Calculated properties

Compound, Space group, System, Functional, Work function [eV]
MnPdS2, R-3m, "(11-20) surface, 9.3 Å film", vdW-DF2, 5.01
MgSc2Au4In(11-20) slab, No. 166, film thickness 4.7 Å, AM05, 3.86